First-principles data

Compound	Space group	Case	Theory	Remark	Surface formation energy [J/m2]
hexagonal Sc$_3$RuCo$_2$Sn$_3$ (10$\bar{1}$0)	P$\bar{6}$2m, no. 189	film 19.2 angstroms in thickness	r2SCAN	doubtful: it includes the strain energy of another functional's geometry	1.59